NaBr(100) on a Ca$_2$SiO$_4$(100) substrate by r2SCAN+rVV10 → ideal work of separation (W$_{sep}$) 0.682 J m-2, smallest cross-interface atomic separation 2.31 Å, interfacial dipole energy 1.42 eV
Cu(111) on MgF2(110) (rutile structure) by r2SCAN+rVV10 (remark: this method failed a lab check: a work of adhesion's change between two substrates) → separation work 0.560 J m-2, adhesion work (no more than twice the surface energy of the metal) 0.562 J m-2, contact angle 134 °
SnO/PdS$_2$ bilayer by r2SCAN+rVV10 with HSE06 band edges → electron barrier from PdS$_2$ into SnO 1.76 eV
Au(001) on top of ZrO$_2$(101) (tetragonal zirconia structure) by r2SCAN+rVV10 (remark: this method failed a lab check: a work of adhesion's change between two substrates) → separation work 0.800 J m-2, adhesion work (no more than twice the surface energy of the metal) 0.799 J m-2, contact angle 115 °
LaMg(100) on a ferroelectric orthorhombic HfO$_2$(100) substrate by r2SCAN+rVV10 → smallest cross-interface atomic separation 2.23 Å, interfacial dipole energy -1.47 eV
ZrMo$_2$(111) on a Ti$_5$Se$_4$(100) substrate by r2SCAN+rVV10 → ideal work of separation (W$_{sep}$) 2.22 J m-2, smallest cross-interface atomic separation 2.50 Å, ΔΦ (ZrMo$_2$ relative to Ti$_5$Se$_4$) -0.0123 eV
ZrTe$_3$(001) on a ZnAl$_2$O$_4$(110) substrate by r2SCAN+rVV10 (remark: this method failed a lab check: work of separation) → ideal work of separation (W$_{sep}$) 0.445 J m-2
I4/mcm CoSn2(101) on P63/mmc V2AlC(0001) by r2SCAN+rVV10 → ideal work of separation (W$_{sep}$) 3.50 J m-2, smallest cross-interface atomic separation 2.52 Å, ΔΦ (CoSn$_2$ relative to V$_2$AlC) -0.518 eV